First-principles data

ωB97X-D3(BJ) gives gaseous ZrCl⁻ (triplet, anion of: zirconium monochloride) a Zr–Cl distance of 2.450 angstrom.

transition-state theory on r²SCAN+rVV10 gives the reaction HCOOH → O2CH* + H* (by O-H scission, with the H going to the surface's N) on bare TiN(100) (1.16 nm² cell, gas at 10 Pa) (remark: this method missed its lab check on sticking probabilities) a log10 of the frequency factor for reaction of the adsorbed molecule in s⁻¹ at 250 °C of 12.7, a log10 of the rate constant from the adsorbed state in s⁻¹ at 250 °C of 13.0, a log10 of the reverse rate constant in s⁻¹ at 250 °C of 6.9 and a log10 of the site-normalized forward reaction rate in s⁻¹ at 250 °C, treating the reaction as irreversible of 4.5.

r²SCAN+rVV10//rev-vdW-DF2 predicts that solid Ni(C14H23)2 (C14H23 has SMILES CC(C)c1cc(C(C)C)c(C(C)C)[cH-]1) (molecular solid, P-1, 1 f.u. per primitive cell) (remark: the same calculation in rev-vdW-DF2 missed its lab check on differences between like compounds; melting and decomposition are ignored) has a log₁₀(P_sat/Pa) at 25 °C of -8.3, a log₁₀(P_sat/Pa) at 175 °C of 0.4, a log₁₀(P_sat/Pa) at 225 °C of 2.1, a log₁₀(P_sat/Pa) at 275 °C of 3.5 and a sublimation temperature at 1 Torr vapor pressure of 498 K.

a collision-limit estimate on CCSD(T)//PBE0-D3(BJ) gives the gas-phase reaction [InMe2Br]2 → 2 InMe2Br (remark: not checked against measurements) a log10 k∞ (s⁻¹), upper bound, 200 °C of 4.9, a log10 k∞ (s⁻¹), upper bound, 300 °C of 7.4 and a log10 k∞ (s⁻¹), upper bound, 400 °C of 9.2.

ωB97M-V//ωB97X-D3(BJ) predicts that gaseous MnCp2 (name: bis(cyclopentadienyl)manganese) (remark: not checked against measurements; the double hybrid and the other functionals disagree; a ground state's spin is unsure) has an AEA of 0.33 eV.

TASK gives Ni2TaAl (space group Fm-3m) (remark: not checked against measurements; the lattice has imaginary phonons at 295 K in one or more functionals) an AFS (sum of spin-up and spin-down) of 25.6 Å⁻², an average Fermi velocity of 4.57 ×10⁵ m/s and a DOS at EF of 0.479 states/(eV atom).

RPBE//r²SCAN+rVV10 gives the reaction SiHCl3(g) → SiHCl2* + Cl* (dissociative adsorption; SiHCl2 goes to the Si atom and Cl to the Ga atom) at the two atoms of one dimer (bare Si and bare Ga) on otherwise hydrogen-terminated Si(001) 2x1 surface (2.36 nm² surface cell) (remark: not checked against measurements) a pre-reaction adsorption energy, negative when bound of 0.13 eV and an E_rxn (product vs. separated reactants) of -0.64 eV.

transition-state theory on RPBE//r²SCAN+rVV10 gives the etch step (*O)3SiH + HF(g) + H2O(g) → (*O)2SiHF + *OH + H2O(g) (HF breaking the Si-O back bond, with H2O as the proton's relay) on hydroxylated (101) face of α-cristobalite (SiO₂) bearing 4.9 Q³ silanols per nm² (1.63 nm² surface cell) (remark: r2SCAN+rVV10 missed its lab check on barriers; the products lie above the transition state) a log10 of the forward rate constant (s⁻¹) at 25 °C, starting from the adsorbed reactant of -10.7, a log10 of the forward rate constant (s⁻¹) at 250 °C, starting from the adsorbed reactant of -1.2 and a log10 of the forward rate constant (s⁻¹) at 600 °C, starting from the adsorbed reactant of 3.8.

HSE gives fluorine on oxygen's site in a stack of monoclinic HfO₂(010) sandwiched between Pt(111) electrodes (d = 2.4 Å from the electrode's outermost plane, interface 1, 2 Hf + 1 Pt coordination, 9.4×10¹³ cm^-2) (remark: one site in one model; run without spin; only its sign was checked against measurements) an electron barrier shift (positive for an increase in effective work function) of -0.14 eV.

r²SCAN gives V_Ga at the c-screw threading dislocation along [0001] in gallium nitride (GaN) (space group P6₃mc) (screw dislocation, b = [0001], line parallel to b, lowest-energy core configuration found, 1 defect per 10.4 Å of dislocation length) (remark: this method missed its lab check in Si) a defect–dislocation binding energy at midgap EF, q = +1 at the core and q = -1 in the bulk, positive for attraction of 6.14 eV, a segregation energy to the dislocation for charge state +1, sign chosen so that positive means attraction of 7.45 eV, a segregation energy to the dislocation for charge state 0, sign chosen so that positive means attraction of 6.36 eV and a segregation energy to the dislocation for charge state -1, sign chosen so that positive means attraction of 5.82 eV.

ωB97M-V//ωB97X-D3(BJ) gives cleavage of the CH₂Cl–CH₃ bond in gas-phase C₂H₅Cl (parent molecule: chloroethane) (remark: not checked against measurements) a BDE at 0 K of 3.78 eV.

r²SCAN+rVV10 gives the reaction AlMe3 → AlMe2* + Me* (AlMe3 = trimethylaluminium) at a full inhibitor layer of butanethiol (bound by BuSH → C4H9* + S* + ½ H2; 2.7 per nm²), less one molecule per cell, on bare W(110) (1.48 nm² cell) (remark: not checked against measurements; from a constrained structure, not a true saddle) an energy of the transition state with respect to the separated reactants of -1.97 eV.

r²SCAN-D4//ωB97X-D3(BJ) gives the gas-phase dissociative electron attachment e⁻ + InMe3(thf) → InMe3⁻ + THF (thf: tetrahydrofuran) (remark: not checked against measurements) a 0 K thermochemical threshold energy of 0.24 eV.

RPBE//rev-vdW-DF2 predicts that SiH₂I₂* dissociation to SiHI₂* + H* over Si-precovered, Si-terminated tetragonal MoSi₂(112) (16.9 adatoms/nm²) (surface cell area 1.24 nm²) (remark: the layer has a lower arrangement that the search missed; the surface itself rearranges; counts from the reactant's rearranged layer; a lower path, on which other bonds change too, may exist) has a transition-state level on the energy profile, with the gas-phase reactant as zero of 0.68 eV.

transition-state theory on rev-vdW-DF2//r²SCAN+rVV10 predicts that tetrakis(dimethylamido)molybdenum adsorbed on a-Al₂O₃ slab with 7.2 surface OH per nm² (at a gas pressure of 10 Pa, in a 1.11 nm² simulation cell) (remark: not checked against measurements; a lower, reacted state exists; a structure isn't fully relaxed; one patch of a glass that a learned potential made; the slab has a lower form) has a common logarithm of the fraction of sites occupied by the intact molecule at equilibrium at 250 °C, disregarding reactions of -8.2.

r²SCAN+rVV10 predicts that polar orthorhombic (Pca21) Hf0.5Zr0.5O2 with Ba on 3.12% of the cation sites and compensating vacancies on 1.56% of the O sites ((001) film at +2% biaxial strain, one quasi-random Zr16Hf15BaO63 cell, single domain, axis 1 the long one and 3 along the polarization as counted from fluorite) has a clamped-ion piezoelectric coefficient e33 of 0.56 C/m2, an internal-strain part of the piezoelectric stress constant e33 of -2.70 C/m2 and a clamped-ion C33 of 406 GPa.

r²SCAN+rVV10 on rev-vdW-DF2 geometries gives an ordered monolayer of the thiol C11H25NS (R-SH → RS* + ½ H2, R = 11-aminoundecyl) on pristine Au(111) (remark: this kind of calculation missed its lab check; without the metal adatoms that real thiolates bind; without the herringbone reconstruction) a surface density that minimises the energy per adsorbed molecule (3.92, 4.58 and 5.49 compared) of 3.92 molecules/nm².

CCSD(T)//ωB97X-D3(BJ) gives the gas-phase dissociation YMeCl2 → YMeCl + Cl (remark: not checked against measurements) a BDE at 0 K of 5.36 eV.

ωB97M-V/C-PCM//B3LYP-D4 gives acid-mediated (H₃O⁺) hydrolytic rupture of the Si–O bond in the oxidized-SiGe model compound Si(OH)₃-OGe(OH)₃ in water (3 additional explicit water molecules, 1 M etchant, associative mechanism) (remark: this method missed its lab check; in ωB97M-V/SMD it lies below a neighboring minimum, so is no barrier from that side; probably too high, as the hydronium must stay beside the bond) a Gibbs free energy of the second transition state (H transfer) relative to the separated reactants at 25 °C of 72.0 kJ mol⁻¹ and a Gibbs free energy of TS3 (Si-O bond cleavage) relative to the separated reactants at 25 °C of 83.6 kJ mol⁻¹.

PBEsol ΔSCF on r²SCAN+rVV10 geometries gives an O atom (in CO; bonded to C) of reacted COS (split into CO (on Ru) and S (on Ru)) on pristine Ru(0001) (surface coverage 0.99 nm⁻²) (remark: not checked against measurements; other products may be lower) an O 1s core-electron binding energy shift (ΔCEBE) relative to O bound to C in an isolated COS molecule once the adsorbate-free substrate's work function is added of -3.48 eV.

r²SCAN+rVV10 gives a single In atom on unsupported monolayer hexagonal BN with a six-atom ring hole passivated by 6 H, one per rim atom (remark: this method missed its lab check) an E_sheet + E_free atom − E_sheet+atom at the most stable site of 0.53 eV, an energy of the transition state for crossing the sheet, with the free atom as zero of 0.88 eV, a most favorable site energy measured from bulk indium of 2.11 eV, a ΔETS for passing through the sheet (ref. bulk In) of 3.53 eV, a most favorable site energy, adatom on the perfect sheet as reference of -0.21 eV and a relative energy of the pass-through transition state (zero: adatom on pristine sheet) of 1.20 eV.

r²SCAN predicts that Ru→Rh substitution (Ru in place of Rh) at the Σ3 (111)[1-10] symmetric tilt GB in CsCl-structure RhAl (most stable site, solute coverage of 1 atom per 0.61 nm²) has a nearest Al neighbor distance of the Ru solute of 2.69 angstrom, a nearest Rh neighbor distance of the Ru solute of 3.11 angstrom and a Voronoi cell volume of the Ru solute of 16.1 Å³.

PBEsol ΔSCF on r²SCAN+rVV10 geometries predicts that a Mo atom (in F4H3MoN2; bonded to 4 F and N, and to N of the surface) of the adsorbed product of the step N-MoF5* + N2H4 → N-MoF4(NHNH2)* + HF (earlier: MoF6 binds at N-H and loses F as HF) on β-Si₃N₄ (0001) with surface densities of 6.0 nm⁻² for NH₂ and 6.0 nm⁻² for NH (surface coverage 0.67 nm⁻²) (remark: not checked against measurements; the product may have lower forms; less sure, as electrons probably drifted into a level that the hole pulls down; functionals disagree widely; less sure for a transition metal in a compound) has a ΔEB(Mo 3d5/2) relative to Mo bound to 6 F in MoF₆(g) of -8.14 eV.

r²SCAN-D4/SMD//B3LYP-D4 with no outer waters and a literature proton hydration energy predicts that the aqueous equilibrium [MoO(OH)4]⁻ + Cl⁻ + H⁺ ⇌ [MoOCl(OH)3(H2O)]⁻ (remark: not checked against measurements, and ωB97M-V/SMD's mean absolute error on binding constants is 8.1 log units) has a common logarithm of the reaction equilibrium constant at 25 °C of 8.5.